First-principles data

Formula; Space group; System; Functional; Mean distance to the nearest neighbour [Å]; Distance between the film's outermost nuclei [Å]; Shortest distance between two atoms [Å]
Zr2MnRh; P4/mmm; (110) surface, 11.3 Å film; PBEsol; 2.702; 9.167; 2.633
UNCl; P4/nmm; (100) surface, 3.8 Å film; PBEsol; 2.414; 2.941; 2.172